Calculated properties

ZB GaN containing 25% beryllium and 25% tin (cation basis), relaxed lattice parameters and positions (zero stress), one Ga24Be12Sn12N48 SQS, no configurational averaging by HSE06 on r2SCAN+rVV10 geometries (remark: this method missed its lab check) → calculated bandgap (counting any defect levels) 2.25 eV
substitutional Zn on an Al site near the amorphous Al2O3/amorphous InGaZn4O7 interface, 5-coordinated site (all O) in amorphous Al2O3, 1.9 Å away from interface 2 by HSE06 hybrid DFT (remark: one site in one model; the glass itself may hold the carrier; involves a charge at which the stack's own anions bond to each other; not converged with the cell's size; this method missed its lab check; includes rebonding) → ΔQ = (Σ mi ΔR_i²)^½ between charge states +1 and -1 20.8 amu^½ Å
rhombohedral lanthanum aluminum oxide, nitrogen–nitrogen complex (NO–NO), charge 0, atom: N with 1 N at 1.67 Å, 1 Al at 1.86 Å and 4 La at 2.35 to 3.25 Å, part of the defect by r2SCAN ΔSCF (remark: such values missed their lab check) → N 1s BE shift referenced to the nitrogen-on-oxygen defect with charge -1 2.06 eV, N 1s BE shift due to initial-state effects, relative to the N-on-O defect at q = -1 2.03 eV, final-state screening term in ΔEB(N 1s) relative to N_O(q = -1) 0.03 eV
elementary step CH2CCHCCH2* → CH2CCHCCH* + H* on the Al/Cu-terminated η2-CuAl(001) surface, with cell axes ordered b < c < a by harmonic transition-state theory on RPBE//rev-vdW-DF2 → lg(k_fwd/s⁻¹) at 200 °C -1.4, lg(k_fwd/s⁻¹) at 300 °C 1.2, lg(k_fwd/s⁻¹) at 400 °C 3.0, log10(k_rev/s⁻¹) at 300 °C, per site at unit coverages 5.6
amorphous indium gallium zinc oxide with an atomic ratio of In:Ga:Zn = 1:4:1, O atom (bonded to 1 Ga and 2 Zn at 1.79 to 1.95 Å), non-defective cell, melt-quench realization 7 by r2SCAN with semicore states (remark: such values missed their lab check; a learned potential made the glass) → C_Q(¹⁷O) 3.55 MHz
amorphous HfO2 between TiN(001) electrodes, Hf atom (bonded to 5 O at 2.01 to 2.43 Å and 2 N at 2.12 to 2.50 Å; bonded to the added N; 2.6 Å into the amorphous HfO2 from the electrode's outer plane) at interstitial N (2.2 Å into the amorphous HfO2 from the electrode's outer plane) in a stack by r2SCAN ΔSCF (remark: atoms' shifts narrowly missed their lab check; one small model of the interface; the stack has a lower, rebuilt form; includes a wider rearrangement of the stack; without the defect, a final state screened by an electron from the metal, up to 1 eV under the poorly screened one; the frozen core made Hf's shifts 21% too large in test molecules) → EB(Hf 4f, with defect) − EB(Hf 4f, same atom without defect) 0.06 eV
clean (110)-oriented NiAl surface, C atom (bonded to 3 H and Al; one of 2 alike) of intact adsorbed AlMe2(OiPr), adsorbate coverage of 1.08 per nm² by r2SCAN ΔSCF on r2SCAN+rVV10 geometries (remark: not checked against measurements) → initial-state part of the C 1s shift (relative to C bonded to 3 H and Al in gaseous AlMe2(OiPr), after adding the adsorbate-free surface's work function) 0.11 eV
hexagonal elemental ruthenium [P63/mmc], Ar–vacancy complex, p(Ar) = 1 bar, vacancies in thermal equilibrium, compound formation neglected by r2SCAN+rVV10 on rescaled r2SCAN geometries (remark: not checked against measurements) → log10 of the argon solubility (atoms per host atom) at 100 °C -125.3, log10 of the argon solubility (atoms per host atom) at 400 °C -72.2, log10 of the argon solubility (atoms per host atom) at 800 °C -47.5
WCl5 adsorbed on W(110)-(2×1)-O with 0.5 ML O in threefold hollows, molecular adsorption, coverage 0.88 nm⁻² by r2SCAN+rVV10 (remark: partly dissociated, with a bond stretched by over 18%; at best metastable, as a reacted form is lower in r2SCAN+rVV10) → net charge of the adsorbed species by Bader partitioning -0.52 e, change in surface work function due to the adsorbate 0.49 eV, adsorbate magnetic moment, Hirshfeld spin analysis, magnitude 1.77 Bohr magnetons
cubic trimolybdenum silicide [Pm-3n], iron-for-silicon substitution (FeSi), Δμi ≤ 0 and vacancy E_f ≥ 0 as the only bounds on the rich limits, no limits from other compounds by PBEsol on r2SCAN geometries (remark: not checked against measurements) → solution energy of Fe under Mo-rich conditions, relative to bulk Fe 0.28 eV, solution energy of Fe under Si-rich conditions, relative to bulk Fe 1.76 eV
α-Ga2O3 (R-3c) doped with W on 6.25% of the Ga sites (2.6×10²¹ cm⁻³), neutral dopants in a periodic supercell, undoped r2SCAN lattice parameters, without SOC by LAK on r2SCAN geometries (remark: not checked against measurements) → calculated average energy above Ev of the dopant-induced gap band in the majority-spin channel 3.58 eV, calculated lowest energy of the dopant-induced majority-spin band in the gap, referenced to the top of the valence band 3.51 eV, calculated energy above Ev of the top of the majority-spin impurity band in the band gap 3.70 eV, occupancy of the majority-spin in-gap impurity band 100 %, dopant (W) contribution to the spin-majority defect band in the gap 78 %, weight of the majority-spin in-gap impurity band on the neighbors of W 13 %
activated complex in the gas-phase protolytic reaction between PtClF(CO)2 and HF that yields PtF2(CO)2 and HCl, on the singlet potential energy surface by ωB97X-D3(BJ) → incipient H–Cl bond distance 1.59 Å, H–Cl Mayer bond order (forming bond) 0.46
monoclinic zirconium oxide, fluorine–fluorine complex (F_O–F_i), charge +1, spin 1/2, on the O site with 3 Zr at a mean 2.09 Å, about C1 symmetry, nucleus: O with 1 F at 2.09 Å and 3 Zr at 2.16 to 2.29 Å, with the most spin by PBEsol on HSE06 geometries → Fermi contact hyperfine coupling a_iso of ¹⁷O -28.8 MHz, electron–nuclear dipolar coupling constant T for ¹⁷O (A∥ = A_iso + 2T) -96.5 MHz, ¹⁷O CQ -9.10 MHz, N↑ − N↓ in the atom's Voronoi cell 0.625 electrons
aqueous cleavage of the Si-Si bond of SiH(OSiH3)(SiH3)-SiH3 (a cluster model of silicon's native oxide) by HF2⁻ with NH4⁺, 3 additional explicit water molecules, 1 M preassociated etchant, associative pathway by ωB97M-V/C-PCM//B3LYP-D4 (remark: this method missed its lab check; the change with temperature is unreliable; B3LYP-D4 and ωB97M-V disagree, so the saddle may be misplaced) → log10(k_Eyring/s⁻¹) per bond at 80 °C with 1 mol/L pre-associated etchant -1.6
cubic nickel disilicide [Fm-3m], oxygen interstitial (O_i), lowest-energy site, O coordinated by 2 Si and 1 Ni by r2SCAN meta-GGA → closest O-Si contact 1.67 Å, closest O-Ni contact 1.90 Å, O offset from the nearest ideal Si position 1.39 Å
amorphous SiO2 covered with Si-CH3 at 4.1 per 100 Å², recoil ejection of Si from the surface, Si atom 5.60 Å below the topmost atom, with 4 Si-O bonds to the surface, recoil along the outward surface normal, 1.45 nm² cell, 0 K by r2SCAN molecular dynamics (remark: not checked against measurements; it probably has to squeeze past another atom; a learned potential made the glass; from the kinematics of one elastic head-on hit from behind, so not a sputtering threshold) → lowest helium ion kinetic energy that can impart the threshold recoil 62.9 eV, lowest neon ion kinetic energy that can impart the threshold recoil 28.2 eV, lowest argon ion kinetic energy that can impart the threshold recoil 28.3 eV, lowest krypton ion kinetic energy that can impart the threshold recoil 36.5 eV, lowest xenon ion kinetic energy that can impart the threshold recoil 47.3 eV, threshold electron energy for knock-on ejection 277 keV
amorphous ternary oxide containing indium and gallium in a mole ratio of 1 to 1, O atom (bonded to 2 In and 1 Ga; 1.60 Å from the defect) at interstitial H (charge +1; as a hydroxyl; nearest metals Ga at 2.3 Å, Ga at 2.5 Å, In at 2.7 Å, In at 2.8 Å and Ga at 3.3 Å) by r2SCAN meta-GGA (remark: not checked against measurements; a learned potential made the glass; includes a lasting rearrangement of the glass; without the cell's charged background, about 0.2 eV higher per unit of positive charge; with the core hole its sign may differ) → ΔEB(O 1s, initial state) with respect to the pristine-film O average 0.26 eV, initial-state chemical shift of the O 1s XPS binding energy from the same atom's defect-free value 0.42 eV
NH2 on the bare Si(111) (2×2) adatom–rest-atom surface, molecular adsorption, coverage 0.65 nm⁻² by r2SCAN+rVV10 (remark: the gap nearly closes, so it's sensitive to the cell and method) → adsorbate-induced shift of the vacuum level -0.19 eV, adsorbate magnetic moment, Hirshfeld spin analysis, magnitude 0.00 Bohr magnetons
inverse spinel dizinc stannate [P4122], copper interstitial (Cu_i) by G0W0@r2SCAN + r2SCAN relaxation energies (remark: a lower state may be missing; less sure for a partly filled d or f shell; the host's gap may be too narrow; not converged with the cell's size; not checked against measurements) → double donor level (+2/+1) above Ev 2.14 eV
an Al dangling bond (backed by three N) near the interface of Si3N4 on the polar faces of Al0.25Ga0.75N, 0.7 Å into the Al0.25Ga0.75N from interface 1, the metal face, (0001), of Al0.25Ga0.75N against Si3N4, total charge 0, reaction: Al-H + HF → Al-F + H2 by HISS (remark: one path at one site in one model; not checked against measurements) → reaction energy from isolated reactants to isolated products -1.82 eV
4H-SiC (P63mc) with Al on 0.781% of the C sites (3.8×10²⁰ cm⁻³), periodic array of neutral dopants, site beside 4 Si (quasi-cubic), at the undoped r2SCAN lattice, site symmetry 3m, no spin-orbit coupling by TASK on r2SCAN geometries (remark: not checked against measurements; another form is close in energy, and other methods may prefer it) → shift due to doping of the lowest-lying minority-spin state of the split conduction band minimum (CBM) 0.001 eV, spectral weight of the lowest level of the split conduction band edge (minority spin) 64 %, doping-induced shift of the second-lowest level of the split conduction band edge (minority spin) 0.045 eV, minority-spin spectral weight carried by the second-lowest level arising from the splitting of the conduction band minimum (CBM) 30 %
Ni3Al [Pm-3m], S migration by the interstitial mechanism, under 1 bar of S2, as if the solution stayed dilute and no compound formed by RPBE + harmonic transition-state theory on rescaled r2SCAN geometries and vibrations (remark: not checked against measurements; run without spin, though r2SCAN would give the crystal moments) → log10 P (permeability in atoms/m/s, T = 100 °C) -13.7, log10 P (permeability in atoms/m/s, T = 400 °C) 0.3, log10 P (permeability in atoms/m/s, T = 800 °C) 6.9
gas-phase ligand exchange Cu(iPr-amd) + SiCl4 → CuCl + SiCl3N(C(CH3)(NCH(CH3)2))(CH(CH3)2), iPr-amd: N,N'-diisopropylacetamidinate by ωB97M-V//ωB97X-D3(BJ) → Eckart tunneling correction factor for the highest transition state at 100 °C 1, Eckart tunneling correction factor for the highest transition state at 200 °C 1, Eckart tunneling correction factor for the highest transition state at 300 °C 1, Eckart tunneling correction factor for the highest transition state at 400 °C 1
amorphous indium gallium zinc oxide with an atomic ratio of In:Ga:Zn = 1:2:1, O atom (of a hydroxyl; neighbours Ga at 1.87 Å (which has 4 O), Zn at 2.10 Å (5 O); H at 0.985 Å; 0.98 Å from the defect) at interstitial H (charge +1; as a hydroxyl; nearest metals Ga at 2.4 Å, Ga at 2.8 Å, Ga at 2.8 Å, Zn at 2.8 Å and Ga at 2.9 Å), 1 eV smearing, energy calibration from the experimental ZnO peak position by r2SCAN with half a core hole (remark: not checked against measurements; a learned potential made the glass; includes a lasting rearrangement of the glass) → X-ray absorption cross-section σ at O K-edge peak 1 of 2 1.12 Mb, X-ray absorption cross-section σ at the 2nd of 2 O K-edge peaks 1.25 Mb
Al(CH3)3 adsorbed on Al/Ir-terminated IrAl(110) precovered with 2.9 PF3 per nm², 1.02 nm² cell by rev-vdW-DF2 (remark: a bond is so stretched that an adsorbate may be little more than its pieces; an adsorbed state may be short-lived) → smallest bond length between Al of the adsorbate and Ir of the surface 2.56 Å, minimum Al-Al bond length between adsorbate and surface 3.01 Å, smallest bond length between C of the adsorbate and Ir of the surface 2.19 Å, adsorbate Al–C bond length 1.98 Å
H_i in a-InGaZnO4 (quench rate 3 K/ps), S6 (168-atom structural model) by HSE06 (relaxed in HSE06) + transition-state theory with r2SCAN prefactors (remark: a learned potential made the glass; the activation energy is too high, to judge by measurements) → log₁₀(D / cm² s⁻¹) in charge state +1 at 100 °C -19.3, log₁₀(D / cm² s⁻¹) in charge state +1 at 200 °C -15.6, log₁₀(D / cm² s⁻¹) in charge state +1 at 300 °C -13.1, log₁₀(D / cm² s⁻¹) in charge state +1 at 400 °C -11.4
MgO/ZnO superlattice (rock salt, (001) orientation), (3/1) cation-plane superlattice, fully relaxed to zero stress, SG P4/mmm, pseudocubic setting a ≤ b, single-domain, 0 K, constant strain by DFT (PBEsol) (remark: not checked against measurements; r2SCAN+rVV10 misses the rise in permittivity seen in real (Be,Mg)O films) → out-of-plane dielectric constant between fields of ±1 MV/cm 12.4, out-of-plane ΔP at E = 1 MV/cm 1.01 μC/cm2, energy storage density at 1 MV/cm perpendicular to the layers 0.50 J/cm³
gallium monoarsenide, niobium-for-gallium substitution (NbGa), most stable geometry for each charge state by r2SCAN meta-GGA → Ω_rel for q = +1 with EF at the valence-band maximum 9.7 Å³, V_rel (q = +1, EF = CBM) 27.4 Å³, minimum dE_f/dε over defect orientations for biaxial tensile strain in the (001) plane, q = +1, EF at the VBM -59 meV/%, max. slope of formation energy vs. (001) biaxial tensile strain across orientational variants of the defect, q = +1, EF = VBM -32 meV/%, dE_f/dε for uniaxial stress ∥ [110] (ε > 0 in tension, q = +1, EF = E_VBM, min. over orientations) -29 meV/%, max. dE_f/dε over orientations (uniaxial stress ∥ [110], tensile ε > 0, q = +1, EF = E_VBM) -16 meV/%
an intermediate of the gas-phase ligand exchange VCl4 + AlI3 → VCl3I + AlClI2, doublet, with both the old and the new bonds, off the path by ωB97M-V//ωB97X-D3(BJ) (remark: not checked against measurements) → ΔH(298 K) relative to separated reactants -40.1 kJ mol⁻¹
interstitial oxygen near the interface of an Al2O3 layer on Ga-terminated GaAs(001), 2.4 Å into the GaAs from interface 2, the lower cation-terminated (001) face of GaAs against Al2O3, bonded to 1 As + 1 Ga at charge 0, bonded to 4 Ga at charge -2 by HSE06 hybrid DFT (remark: one site in one model; shallow levels aren't counted) → stable charge state across the GaAs band gap 0.00 e
amorphous ternary oxide containing gallium and zinc in a mole ratio of 5 to 1, O atom (bonded to 2 Ga and 2 Zn; 3.97 Å from the defect) at an O vacancy holding two H (charge +2; as one H on metal and a hydroxyl; the missing O was bonded to 3 Ga; nearest metals Ga at 1.9 Å, Ga at 2.0 Å, Ga at 2.1 Å, Zn at 3.0 Å and Ga at 3.1 Å) by r2SCAN meta-GGA (remark: such values missed their lab check; a learned potential made the glass) → C_Q(¹⁷O) 1.92 MHz, quadrupolar asymmetry parameter ηQ 0.54
protonolysis reaction SiH2Cl2(g) + CH3CH2OH(g) → SiH2ClOCH2CH3(g) + HCl(g) by CCSD(T)//ωB97X-D3(BJ) → enthalpy change of the reaction at 298 K -19.7 kJ mol⁻¹